First-principles data

With hybrid DFT (HSE06), we obtain for a Ta-on-In substitution in indium nitride (charge +2) (remark: from a small supercell, whose images affect the defect strongly) an on-site force constant of Ta along the softest direction of 34.2 eV/Å², an on-site force constant of Ta along the intermediate principal axis of 35.9 eV/Å² and an on-site spring constant k_max of tantalum in the direction of greatest stiffness of 35.9 eV/Å².
Calculations on a Ti-on-In substitution neighboring an In monovacancy in bixbyite indium oxide (on the In site with 6 O neighbours at a mean 2.18 Å and the In site with 6 O neighbours at a mean 2.19 Å, net spin 2 μB at charge +2 and 1 μB at charge +1) with HSE06 + one-dimensional multiphonon theory (remark: the same atoms are lower as another defect; the host also self-traps holes; from an extrapolated curve; the repulsion is overstated; such values missed their lab check badly, and real capture can be far faster) yield a direct nonradiative multiphonon hole capture cross section at T = 300 K, initial charge state +1 of 4e-21 cm², a direct nonradiative multiphonon hole capture cross section at T = 150 K, initial charge state +1 of 6.1e-23 cm², a direct nonradiative multiphonon hole capture cross section at T = 450 K, initial charge state +1 of 2.8e-20 cm², a nonradiative hole capture coefficient at 300 K, direct multiphonon emission, for a centre initially in charge state +1 of 2.1e-14 cm³/s and an E_a of the hole-capture cross-section σ_p(T) around 300 K (initial charge state q = +1) of 0.14 eV.
With HSE06 on r2SCAN+rVV10 geometries, we obtain for polar orthorhombic (Pca21) ZrO2 with Al on 6.25% of the cation sites and Ta on 6.25% of the cation sites ((001) film at -2% biaxial strain, one quasi-random Zr28Al2Ta2O64 cell, uniform polarization reversal with oxygen crossing the cation planes, through Pbcm) a theoretical band gap E_g (at the transition state) of 5.05 eV.
Calculations on a N-on-O substitution neighboring a Nb-on-Hf substitution in monoclinic hafnium oxide [P2₁/c] (charge 0, on the O site with 4 Hf at 2.14 to 2.25 Å, atom: Hf with 6 O at 2.04 to 2.25 Å and 1 N at 2.19 Å, 2.2 Å from the defect) with HSE06 ΔSCF on r2SCAN geometries (remark: such values missed their lab check, which had only other elements; the frozen core may make Hf's shifts 10 to 20% too large) yield a Hf 4f core-level shift (CLS) referenced to the ideal bulk crystal of -0.30 eV.
With RPBE//rev-vdW-DF2, we obtain for the formation of RhH(PF₃)₃* and PF₃* from RhH(PF₃)₄* on rhodium (111) precovered with CO at an areal density of 5.7 × 10¹⁴ cm⁻² (1.57 nm² cell) (remark: the reactant is unbound in this method, so this means little) an activation energy (E_a) relative to the adsorbed reactant state of 0.06 eV.
Calculations on the reaction SiHCl* → SiCl* + H* (decomposition of an adsorbed fragment; the group's H moves to a surface Ge atom that is bonded to its site) bridging neighbouring atoms of two dimers in one row (Ge and Ge) on otherwise clean Si(001)-2×1, with its top layer of Ge (2.36 nm² cell) with rev-vdW-DF2//r2SCAN+rVV10 (remark: r2SCAN+rVV10 missed its lab check on barriers; the reference surface relaxed to a lower form) yield an E_act of 0.90 eV.
Calculations on an O vacancy with added H near the interface of Al2O3 on Ge(001) (0.4 Å into the amorphous Al2O3 from interface 1, the upper (001) face of Ge against Al2O3) with HISS (remark: one site in one model; shallow levels aren't counted; includes a wider rearrangement of the stack; its rebonding leaves an atom further out short of a bond) yield a preferred charge state for a Fermi level at the Ge valence-band edge of 1 e and a stable charge state at the Ge CBM of -1 e.
Calculations on Al(C₂H₅)₂I* → Al(C₂H₅)₂* + I* over the clean Al-terminated D023-ZrAl₃(110) surface with RPBE//rev-vdW-DF2 (remark: no saddle, as the path falls straight to the products; a reactant or product has no intact minimum; further bonds break past the saddle) yield a top of the proposed energy profile, with the gas-phase reactant as the zero of energy of -0.58 eV.
Calculations on gaseous Pt(CO)3(py)⁻ (doublet, in loosely held pieces, anion of: tricarbonyl(pyridine)platinum) with ωB97X-D3(BJ) yield a Hirshfeld atomic charge of Pt of -0.04 e and a net Hirshfeld spin population at the Pt site of 0.19.
Calculations on a Ge interstitial defect in rhombohedral lanthanum aluminate [R3̄c] (in the lowest form on its migration path) with DFT (r2SCAN) (remark: rough, as the host's stress is far from linear; a rival form or path lies close; not checked against measurements) yield a relaxation volume of the defect with charge +4, electron chemical potential at the VBM of 21.7 Å^3 and a trace of the relaxation volume tensor for q = +4, E_F at the CBM of 17.9 Å^3.
With rev-vdW-DF2, we obtain for the Al/Ru-terminated RuAl(110) surface with adsorbed Al(CH₃CH(CH₂)CH₃)3Cl an adsorbate net charge from Bader charge analysis of -0.54 e, an adsorbate-induced work function change, one adsorbate per 1.77 nm² of -0.13 eV and an ω_max of the adsorbate (harmonic) of 3023 cm-1.
With r2SCAN molecular dynamics, we obtain for the recoil ejection of TiF2 from the surface of initially bare TiN(100), then modified (N replaced by 3 F: 1.4 per nm²) (kick along the outward normal to the group TiF2 as a whole with ligands that it shared with its neighbours, which has 4 Ti-N and 4 F-Ti bonds to the surface and whose Ti lies 1.79 Å below the highest atom, 0.71 nm² cell at 0 K) (remark: not checked against measurements) an estimated kinetic energy of outward center-of-mass motion of escaped TiF₂ for a recoil of 9.158 eV of 0.50 eV and an estimated kinetic energy of outward center-of-mass motion of escaped TiF₂ for a recoil of 13.08 eV of 4.16 eV.
Calculations on a Ti-on-Si substitution neighboring a C interstitial in 4H-silicon carbide (4H polytype, charge +1, spin 1/2, on the quasi-cubic site of Si, about Cs symmetry, nucleus: C with 1 C at 1.29 Å, 2 Si at 1.89 Å and 1 Ti at 2.31 Å, with the most spin) with r2SCAN on HSE06 geometries (remark: this charge is never the stable one; in a test radical the isotropic part was over 25% off the all-electron value) yield an isotropic HFCC for ¹³C of 51.3 MHz and a ¹³C anisotropic hyperfine parameter b (A∥ = a + 2b) of 28.7 MHz.
With RPBE ΔSCF on r2SCAN+rVV10 geometries, we obtain for a C atom (in C5O5W; bonded to O and W, and to 3 Ru of the surface) of the adsorbed product of the step W(CO)6 → W(CO)5* + CO* on bare Ru(0001) (coverage 0.99 per nm²) (remark: its lab check passed, but had no case like this; the product may have lower forms) a BE(C 1s) relative to the Fermi edge with single-line experimental calibration of 285.30 eV.
With ωB97X-D3(BJ), we obtain for the reactant complex of the gas-phase reaction Hf(CH3O)3Cp + Si(OH)3(Si(OH)3) → Hf(Si(OH)3)(CH3O)2Cp + Si(OH)3(OCH3) (singlet; second reactant: a molecular model of an oxygen vacancy, which is an Si-Si bond; surface modeled: silica) a S − ΣS(free reactants) at 298 K, 1 bar of -254.9 J/(mol K), a d(Hf–O) of the shorter extra bond linking the two reactants of 2.15 Å, a Hf–O Mayer bond order (shorter extra bond linking the reactants) of 0.60, a length of the longer additional bond between the reactants (Hf-O) of 2.45 Å, a MBO(Hf–O) for the longer additional inter-reactant bond of 0.37 and a sum of Hirshfeld charges on the atoms of the first reactant of 0.04 e.
Calculations on the reaction H2O(g) → O(surface) + H2(g) on diamond(111), with one H on each top C atom, after adsorbing 2.3 O per nm² (0.88 nm² cell) with RPBE//r2SCAN+rVV10 (remark: r2SCAN+rVV10 missed its lab check on metals) yield a coverage-averaged reaction energy, 0 → this coverage of 1.12 eV.
Calculations on a free-standing 0.55 nm thick (001) film of HfSi2 [Cmcm] (3 atomic layers) with DFT (r2SCAN) (remark: not checked against measurements) yield a formation energy per atom relative to the parent bulk crystal at 0 K of 0.642 eV atom⁻¹ and an energy relative to bulk, normalised to the nominal surface area (T = 0 K) of 1.74 J m⁻².
Calculations on SiH₂I₂(ads) on C54-TiSi₂(111) (Si-term., 10.3 Cl/nm² preadsorbed) (1.36 nm² cell) with RPBE//rev-vdW-DF2 (remark: the same calculation in rev-vdW-DF2 missed its lab check on clean surfaces; the surface itself rearranges; the layer rearranges into a lower form than its reference; a pose with a barely broken bond is lower; an adsorbed state may be short-lived; it may split as it lands; the layer has a lower arrangement that the search missed; may include a further rebuilding of the surface; it binds differently on the clean surface) yield an adsorption energy difference from the bare surface (positive if weaker) of -0.03 eV.
With DFT (r2SCAN), we obtain for an O atom (bonded to 4 In; 3.71 Å from the defect) at interstitial H (charge -1; as a hydroxyl; nearest metals Ga at 2.3 Å, In at 2.4 Å, In at 2.5 Å, In at 2.7 Å and In at 2.8 Å) in amorphous InGaO_x (In/Ga = 2/1) (remark: such values missed their lab check; a learned potential made the glass; it may ionize in a larger cell; metals trap two of the electrons, and in HSE06 such forms are almost never as stable as charge +1) a nuclear quadrupole coupling constant C_Q of ¹⁷O of 1.61 MHz and an electric field gradient asymmetry parameter of 0.85.
Calculations on the reaction Si-N + HBr → Si-Br + H-N of one molecule with one Si-N bond in Si₄O₅N₂ with an amorphous structure (lowest found in a search over such bonds) with rev-vdW-DF2 on r2SCAN+rVV10 geometries (remark: barely checked against measurements; a learned potential made the glass; probably about 0.2 eV too low, to judge by coupled cluster on molecules; the attacked bond doesn't fully break) yield a transition state energy E_TS (referenced to the free gas and pristine glass) of -0.17 eV.
With DD-r2SCAN, we obtain for a C-on-O substitution in corundum (alumina) (net spin 1 μB at charge -1 and 0 μB at charge -2, in a metastable form at charge -2) (remark: such barriers missed their lab check, and real ones can be far lower) a classical e⁻ capture barrier (CCD curve crossing, q_initial = -1) of 0.74 eV and a Marcus barrier height for electron trapping at the defect with charge -1 of 0.69 eV.
Calculations on a Tc-on-Ge substitution in rutile germanium dioxide (charge 0, spin 3/2, about D2h symmetry, nucleus: O with 2 Ge at 1.86 Å and 1 Tc at 1.98 Å, 1.98 Å from the atom with the most spin, mean of 2 alike) with hybrid DFT (HSE06) yield an oxygen-17 hyperfine interaction tensor eigenvalue closest to zero of -3.12 MHz, a ¹⁷O A-tensor eigenvalue of intermediate magnitude of 3.45 MHz, a largest-magnitude principal value of the ¹⁷O hyperfine tensor of 5.15 MHz and an A_iso^core(¹⁷O) of 1.91 MHz.
Calculations on the reaction Ta(CH3)3Cl2* → Ta(CH3)3Cl* + Cl* on Al-terminated Al3Ta(110) precovered with 5.0 C2H5 per nm² (1.4 nm² cell) with rev-vdW-DF2 (remark: the barrier may be too high, as the path starts above the reactants' lowest state; the layer rearranges into a higher form than its reference, and a lower one may exist) yield a d_TS(Ta-Cl), breaking bond of 3.57 Å, a magnitude of the TS imaginary frequency with the slab atoms held fixed of 39 cm-1, a net QTAIM charge on the adsorbate in the transition state of -0.42 e and a zero-point energy correction to the forward activation energy of -0.10 eV.
Calculations on a F-on-O substitution neighboring a Si monovacancy in zircon-type ZrSiO₄ (charge 0, spin 1/2, about Cs symmetry, nucleus: Zr with 8 O at 2.14 to 2.20 Å, 2.16 Å from the atom with the most spin) with hybrid DFT (HSE06) (remark: the isotropic part is numerically unsure by about 3 MHz; the isotropic part lacks core polarization) yield an a_iso(⁹¹Zr) of 4.10 MHz.
With ωB97X-D3(BJ), we obtain for the reactant complex of the gas-phase ligand exchange TaCp(CO)4 + AlCl3 → TaCl(CO)4 + AlCpCl2 (singlet) a r_Ta–C (bond cleaved in the reaction) of 2.39 Å, a Mayer bond index of the Ta-C bond that the reaction cleaves of 1.99, a r_Al–Cl (bond cleaved in the reaction) of 2.12 Å, a Mayer bond index of the Al-Cl bond that the reaction cleaves of 1.09, a separation of the tantalum and chlorine atoms between which the reaction forms a bond of 4.32 Å and a Mayer bond order of the Ta–Cl bond formed in the reaction of 0.03.
With transition-state theory on r2SCAN+rVV10, we obtain for one O atom on free-standing monolayer 1H-MoS2 with two S vacancies, one in each face and as close as they can be (remark: not checked against measurements; bonds of the sheet break open; only between two bound sites, not for getting free; assumes that the spin changes freely; leaving the opening costs more; rough, by a factor of ten or more; no tunnelling) a log10 of the hopping rate in 1/s over the barrier through the sheet, from the landing position at 25 °C of -7.3, a log10 ν₀ for crossing through the sheet from the landing site, 25 °C (ν₀ in s⁻¹) of 13.2, a log10 of the hopping rate in 1/s over the barrier through the sheet, from the landing position at 400 °C of 4.0 and a log10 ν₀ for crossing through the sheet from the landing site, 400 °C (ν₀ in s⁻¹) of 13.1.
Calculations on V_As near the Al₂O₃/As-terminated GaAs(001) interface (3.6 Å into the GaAs from interface 1, the upper As-terminated (001) face of GaAs against Al2O3, at a site bonded to 4 Ga) with hybrid DFT (HSE06) (remark: one site in one model; a metastable level; the defect moves or rebonds away from this site; not converged with the cell's size; this method missed its lab check; includes rebonding) yield a defect transition level above the valence band of GaAs for charge 0 → -1, without lattice relaxation after the transition of 1.12 eV, a reorganisation energy released in charge state -1 after vertical charge transition from 0 of 0.63 eV and a total mass-weighted displacement, 0/-1 of 12.8 amu^½ Å.
Calculations on the reaction N-H* + N-Al(NH2)2* → (N)2Al(NH2)* + NH3 (condensation; following N-H* + AlMe3 → N-AlMe2* + CH4 and then N-AlMe2* + NH3 → N-AlMe(NH2)* + CH4 and then N-AlMe(NH2)* + NH3 → N-Al(NH2)2* + CH4; the grafted Al is bonded to one N and two NH2 of the surface) on (0001)-oriented beta-Si₃N₄ with surface concentrations of 6.0 NH₂/nm2 and 6.0 NH/nm2 (1.50 nm² cell) with rev-vdW-DF2//r2SCAN+rVV10 (remark: not checked against measurements) yield a barrier height ΔE‡ of 0.52 eV and an E(TS) − E(adsorbed products) of 0.07 eV.
With CCSD(T)//ωB97X-D3(BJ), we obtain for gaseous CuClBr (name: bromochlorocopper) an adiabatic electron affinity of 4.39 eV.
With r2SCAN+rVV10, we obtain for (001)-oriented polar orthorhombic Hf₀.₅Zr₀.₅O₂ (space group Pca2_1) between short-circuited oxygen-terminated IrO₂(100) electrodes (10 cation planes thick, ordered alloy, rutile IrO2 strained to fit the film, abrupt single-domain model, polarization counted from cubic fluorite, planes counted from the interface that the polarization points away from) (remark: not checked against measurements; the film became distorted at an interface) a N(E_F) in cation plane 1 of 0.055 per eV per cation, a N(E_F) in cation plane 2 of 0.0033 per eV per cation, a N(E_F) in cation plane 3 of 0.00044 per eV per cation, a N(E_F) in cation plane 4 of 2.7e-05 per eV per cation, a N(E_F) in cation plane 5 of 2.3e-06 per eV per cation and a N(E_F) in cation plane 6 of 1.2e-06 per eV per cation.
With r2SCAN+rVV10, we obtain for a bilayer of GaSe-type GaInSe2 (Se-Ga-In-Se from the bottom) on ZrSe2 sliding from AbC AccA to AbC BaaB stacking (sites lettered from the bottom, anions in capitals, strained to a common lattice) (remark: not checked against measurements; the shear stress is rough) a theoretical interfacial shear strength for sliding out of AbC AccA stacking of 334 MPa.
With hybrid DFT (HSE06), we obtain for a Cd-on-Ti substitution in rhombohedral barium titanate a Cd–O nearest-neighbour bond length for charge 0 of 2.19 Å, a magnitude of the Cd displacement from its lattice site for defect charge 0 of 0.17 Å, a Cd–O nearest-neighbour bond length for charge -2 of 2.21 Å and a magnitude of the Cd displacement from its lattice site for defect charge -2 of 0.13 Å.